Computed values

1. ZrPtSe3Te (Cm, no. 8), at 1 GPa: DFT (LDA) density of states N(E) averaged over approximately EF ± 0.2 eV 0.257 states/eV per atom
2. Ga5NAs2Sb2 (R3m): DFT (LDA) (remark: doubtful: it includes the strain energy of another functional's geometry) ΔEf -0.05 eV per atom
3. Sr2PdPt5Al4 (Cmmm): PET-OMat-S (machine-learned potential) ΔEf -0.99 eV per atom
4. Li-V-Rh-Tl compound LiVRhTl (F-43m, no. 216): vdW-DF-C09 reciprocal of the direction-averaged inverse hole effective mass 0.316 mₑ, modulus of rigidity (Hill average) 33.71 GPa, isotropic Young's modulus in the Voigt–Reuss–Hill (VRH) scheme 93.72 GPa, C11 176.8 GPa, C12 125.0 GPa